Simulation summary

| crystal | space group | system | theory | remark | result |
|---|---|---|---|---|---|
| TiSiC2 | P63mc | neutral H interstitial, 32-atom cell | PBE0 | - | calculated widest gap near the Fermi level 1.837 eV; calculated gap between filled and empty levels 0.000 eV |
| PtAu | P4/mmm | (101) surface, 9.1 Å film | PBEsol | - | surface energy 1.61 J/m2 |
| TiSi2 | - | (100) film, about 7 Å thick | LDA | - | work function 4.14 eV |
| orthorhombic Bi5Ga6Sb | Pmm2, No. 25 | neutral vacancy on the gallium sublattice (site 4 of 4), pure-element reservoirs, 24-atom supercell | PET-MAD-S 1.6 (machine-learned potential) | - | formation energy 1.34 eV |
| tetragonal ordered In0.5Ga0.5Bi(001) surface | P-4m2, No. 115 | slab thickness = 9.6 Å | WC | doubtful: it includes the strain energy of another functional's geometry | surface energy 0.33 J/m2 |
| alumotantite (AlO4Ta) | - | - | PBE | doubtful: it includes the strain energy of another functional's geometry | formation energy -2.93 eV/atom |
| rhombohedral BiS2Tl | R-3m, No. 166 | phosphorus-for-sulfur substitution, doped with 25% phosphorus and biaxially strained by +1.5% in the (0001) plane | PBE | - | lattice constant a 4.219 Å; lattice constant c 21.11 Å; mean distance from the doped site to its 6 nearest neighbours 2.922 Å; change in volume per atom -4.079 % |
| Ag3PS3 | R3c | - | PET-OMat-S (machine-learned potential) | - | formation energy -0.11 eV/atom |
| monoclinic FeKSe2(001) surface | C2/c, No. 15 | slab thickness = 7.8 Å | PBE | not the ground state | mean distance to the nearest neighbour 2.539 Å; distance between the film's outermost nuclei 6.816 Å; shortest distance between two atoms 2.198 Å |
| Pb2SSe | R-3m | (11-20) surface, 4.3 Å film | LDA | - | electron affinity 3.36 eV |
| tetragonal ordered Zn0.5Cd0.5Te(110) surface | I-42d, No. 122 | slab thickness = 4.5 Å | PBE0@PBE | - | ionization potential 6.24 eV |
| MgIn | P4/mmm | (110) surface, 13.7 Å film | PBEsol | - | surface energy 0.68 J/m2 |
| In2AlAs2Sb | Imm2 | - | SevenNet-l3i5 (machine-learned potential) | - | formation energy -0.23 eV/atom |
| W2MoSi6 | Fmmm | neutral Si-on-W antisite, 27-atom cell, from the pure elements | PET-OMat-S (machine-learned potential) | - | formation energy 4.36 eV |
| ellisite (AsS3Tl3) | R3m, No. 160 | - | r2SCAN | - | static dielectric constant 21.5 |
| frohbergite (FeTe2) | - | (001) face, slab thickness = 5.8 Å | PBEsol | doubtful | mean distance to the nearest neighbour 2.372 Å; distance between the film's outermost nuclei 3.808 Å; shortest distance between two atoms 2.328 Å |
| NbSi2 | - | (0001)-oriented slab, thickness: approx. 9 Å | PBE | - | density of states within about 0.2 eV of the Fermi level 0.766 states/eV per atom |
| AgAlCl4 | C2/m | sheet, 1 layer | HSE06@PBE | - | calculated band gap 4.77 eV |
| orthorhombic CuLiS2(100) surface | Pnnm, No. 58 | slab thickness = 8.8 Å | PBE | - | ionization potential 5.93 eV |
| trigonal C2SiW | P3m1, No. 156 | chromium-for-tungsten substitution (site 1 of 2), 1 in every 8 substituted | vdW-DF-cx | - | density of states within about 0.4 eV of the Fermi level 0.347 states/eV per atom; spin polarisation near the Fermi level 2.99 %; net spin moment of the cell 1.115 μB; largest spin moment on one atom 0.882 μB |
| orthorhombic AlClO | Pmmn, No. 59 | free-standing 2D crystal, number of layers: 3 | LDA | - | ionization potential 8.02 eV |
| In7PAs6 | R3 | neutral Cu interstitial, 28-atom cell, from the pure elements | r2SCAN | doubtful: the cell, or its vacuum, may be too small for this result | formation energy 1.87 eV |
| L12 Ni3Pt(111) surface | Pm-3m, No. 221 | slab thickness = 8.4 Å | SevenNet-l3i5 (machine-learned potential) | - | surface energy 1.90 J/m2 |
| rhombohedral ordered CdS0.5Se0.5(11-20) surface | R3m, No. 160 | slab thickness = 8.4 Å | PET-OMat-S (machine-learned potential) | - | surface energy 0.28 J/m2 |